Calculated properties

cubic CrRh$_7$ in Fm-3m, manganese replacing chromium (Mn$_{\mathrm{Cr}}$), 1 in 4 | DFT-PBEsol (remark: doubtful) | net spin moment of the cell: 8.428 μB
orthorhombic NiBi$_3$ (010) surface in Pnma, 8.2 Å film | DFT-PBEsol | surface energy: 0.62 J/m²
B2 RuAl in Pm-3m, cobalt replacing ruthenium (Co$_{\mathrm{Ru}}$), 1 in 16 | DFT (LDA) | density of states within about 0.4 eV of the Fermi level: 0.767 states/eV per atom
Rb2As3 in Fmmm, neutral Rb vacancy (8-fold site), 30-atom cell | DFT-HSE06 | theoretical widest gap near the Fermi level: 0.936 eV | theoretical gap between filled and empty levels: 0.000 eV
KMgH9C2O10 in P-1, neutral H interstitial, 46-atom cell | PBEsol+D3 | net spin moment of the cell: 1 μB | largest spin moment on one atom: 0.652 μB
La2Ir4CuGa3 in P-4m2, neutral Ga vacancy (4-fold site), 30-atom cell, from the pure elements | optB88-vdW (remark: doubtful: it includes the strain energy of another functional's geometry) | formation energy: 2.45 eV
cubic Cr in Im-3m, neutral oxygen in an interstitial position (O$_{\mathrm{i}}$), 32-atom cell | r2SCAN+rVV10 | density of states within about 0.4 eV of the Fermi level: 0.729 states/eV per atom
orthorhombic Au$_5$Ag$_6$Ga (001) surface in Immm, 11.9 Å film | DFT-PBEsol | work function: 4.75 eV